DFT results

[r2SCAN meta-GGA] Li2GeO3 [Cmc21]: largest thickness-shear coupling k² = 11.5 %, maximum e_31,f of a clamped film = 0.74 C/m², maximum energy harvesting figure of merit = 7.4 GPa
[r2SCAN meta-GGA] benitoite-type KMgP3O9: largest thickness-shear coupling k² = 0.1 %, maximum e_31,f of a clamped film = 0.07 C/m², maximum energy harvesting figure of merit = 0.1 GPa
[r2SCAN meta-GGA] RhTaO4 [No. 109]: largest thickness-shear coupling k² = 1.0 %, maximum e_31,f of a clamped film = 0.79 C/m², maximum energy harvesting figure of merit = 2.8 GPa
[r2SCAN+rVV10 and r2SCAN] Ba2MgAsP [No. 36]: largest thickness-shear coupling k² = 6.6 %, maximum e_31,f of a clamped film = 0.60 C/m², maximum energy harvesting figure of merit = 2.6 GPa
[r2SCAN meta-GGA] Ag2BeSnS4 [No. 82]: largest thickness-shear coupling k² = 5.9 %, maximum e_31,f of a clamped film = 0.40 C/m², maximum energy harvesting figure of merit = 1.9 GPa
[r2SCAN meta-GGA] Ba2TiSi2O8 [No. 100]: largest thickness-shear coupling k² = 25.4 %, maximum e_31,f of a clamped film = 1.09 C/m², maximum energy harvesting figure of merit = 9.4 GPa
[r2SCAN+U and HSE06] BaMnTeO6 [No. 149]: largest thickness-shear coupling k² = 2.0 %, maximum e_31,f of a clamped film = 0.49 C/m², maximum energy harvesting figure of merit = 2.3 GPa
[r2SCAN and HSE06] Cu2Sc2O5 [Pna21]: largest thickness-shear coupling k² = 0.0 %, maximum e_31,f of a clamped film = 0.11 C/m², maximum energy harvesting figure of merit = 0.1 GPa
[r2SCAN+U and HSE06] BiNi2InO6 [No. 146]: largest thickness-shear coupling k² = 2.4 %, maximum e_31,f of a clamped film = 0.60 C/m², maximum energy harvesting figure of merit = 3.4 GPa
[r2SCAN and HSE06] AlB12C2 [No. 8]: largest thickness-shear coupling k² = 3.3 %, maximum e_31,f of a clamped film = 1.22 C/m², maximum energy harvesting figure of merit = 10.9 GPa
[r2SCAN+U and HSE06] nickel tantalate (NiTa2O6) [No. 150]: largest thickness-shear coupling k² = 0.5 %, maximum e_31,f of a clamped film = 0.87 C/m², maximum energy harvesting figure of merit = 4.0 GPa
[r2SCAN meta-GGA] dicalcium aluminate (Ca2Al2O5) [No. 46]: largest thickness-shear coupling k² = 2.0 %, maximum e_31,f of a clamped film = 0.71 C/m², maximum energy harvesting figure of merit = 3.9 GPa
[r2SCAN meta-GGA] Zn8TeSe7 [F-43m]: largest thickness-shear coupling k² = 0.0 %, maximum e_31,f of a clamped film = 0.02 C/m², maximum energy harvesting figure of merit = 0 GPa
[r2SCAN meta-GGA] Zn3ScAlO6 [R3m]: largest thickness-shear coupling k² = 0.7 %, maximum e_31,f of a clamped film = 0.28 C/m², maximum energy harvesting figure of merit = 0.77 GPa
[r2SCAN+rVV10 and r2SCAN] In5P3S3 [No. 25]: largest thickness-shear coupling k² = 5.4 %, maximum e_31,f of a clamped film = 0.33 C/m², maximum energy harvesting figure of merit = 1.2 GPa
[r2SCAN+rVV10 and r2SCAN] zirconium(IV) sulfide (ZrS2) [No. 186]: largest thickness-shear coupling k² = 0.2 %, maximum e_31,f of a clamped film = 0.09 C/m², maximum energy harvesting figure of merit = 0 GPa
[r2SCAN meta-GGA] SrAlGeH [No. 156]: largest thickness-shear coupling k² = 2.0 %, maximum e_31,f of a clamped film = 0.37 C/m², maximum energy harvesting figure of merit = 0.88 GPa
[r2SCAN+rVV10 and r2SCAN] La5GaSe8 [No. 82]: largest thickness-shear coupling k² = 8.0 %, maximum e_31,f of a clamped film = 1.04 C/m², maximum energy harvesting figure of merit = 3.9 GPa
[r2SCAN meta-GGA] BaSrW2O8 [I-4m2]: largest thickness-shear coupling k² = 0.4 %, maximum e_31,f of a clamped film = 0.10 C/m², maximum energy harvesting figure of merit = 0.16 GPa
[r2SCAN+rVV10 and r2SCAN] wurtzite indium(III) phosphide: largest thickness-shear coupling k² = 0.2 %, maximum e_31,f of a clamped film = 0.12 C/m², maximum energy harvesting figure of merit = 0.1 GPa
[r2SCAN+U and PBEsol+U] La5Mo4O16 [No. 1]: largest thickness-shear coupling k² = 0.6 %, maximum e_31,f of a clamped film = 0.46 C/m², maximum energy harvesting figure of merit = 0.78 GPa
[r2SCAN meta-GGA] magnesium germanium nitride (MgGeN2) [No. 122]: largest thickness-shear coupling k² = 4.5 %, maximum e_31,f of a clamped film = 0.90 C/m², maximum energy harvesting figure of merit = 9.5 GPa
[r2SCAN meta-GGA] MgZn3Se4 [I-42m]: largest thickness-shear coupling k² = 0.2 %, maximum e_31,f of a clamped film = 0.07 C/m², maximum energy harvesting figure of merit = 0.1 GPa
[r2SCAN meta-GGA] AgMg2AlS4 [No. 121]: largest thickness-shear coupling k² = 4.5 %, maximum e_31,f of a clamped film = 0.30 C/m², maximum energy harvesting figure of merit = 1.5 GPa
[r2SCAN+rVV10 and r2SCAN] Sr9As4S15 [No. 160]: largest thickness-shear coupling k² = 2.7 %, maximum e_31,f of a clamped film = 0.26 C/m², maximum energy harvesting figure of merit = 0.78 GPa
[r2SCAN meta-GGA] defect chalcopyrite zinc gallium selenide: largest thickness-shear coupling k² = 0.1 %, maximum e_31,f of a clamped film = 0.08 C/m², maximum energy harvesting figure of merit = 0.1 GPa
[r2SCAN meta-GGA] Ag2CdSiTeS3 [Cm]: largest thickness-shear coupling k² = 5.0 %, maximum e_31,f of a clamped film = 0.36 C/m², maximum energy harvesting figure of merit = 1.5 GPa
[r2SCAN+U and HSE06] ScTi2O5 [No. 9]: largest thickness-shear coupling k² = 0.8 %, maximum e_31,f of a clamped film = 0.41 C/m², maximum energy harvesting figure of merit = 0.8 GPa
[r2SCAN meta-GGA] Zn3In2O6 [No. 160]: largest thickness-shear coupling k² = 0.7 %, maximum e_31,f of a clamped film = 0.25 C/m², maximum energy harvesting figure of merit = 0.56 GPa
[r2SCAN+U and HSE06] α-quartz-type FePO4 [P3121]: largest thickness-shear coupling k² = 2.2 %, maximum e_31,f of a clamped film = 0.17 C/m², maximum energy harvesting figure of merit = 0.54 GPa
[r2SCAN meta-GGA] KGa3 [No. 119]: largest thickness-shear coupling k² = 0.2 %, maximum e_31,f of a clamped film = 0.12 C/m², maximum energy harvesting figure of merit = 0.06 GPa
[r2SCAN meta-GGA] SrAlSiN3 [P21]: largest thickness-shear coupling k² = 3.9 %, maximum e_31,f of a clamped film = 0.69 C/m², maximum energy harvesting figure of merit = 4.5 GPa